Compound; System; Functional; Remark; Projectile depth d(t = 35 fs) [Å]; Projectile depth d(t = 61.9 fs) [Å]; Projectile depth d(t = 78.2 fs) [Å]; Projectile depth d(t = 91.7 fs) [Å]; Projectile depth d(t = 117.5 fs) [Å]; Projectile depth d(t = 130.5 fs) [Å]
clean W(110) surface; one impact of a neutral 25 eV Ar atom, incident along the normal, on a line that passes 1.57 Å from W at the top and 1.69 Å from W at the top, slab at 0 K, depths below the host's highest atom, negative above it; r2SCAN molecular dynamics; one trajectory, not a mean; -0.64; -0.63; -1.30; -1.95; -3.24; -3.89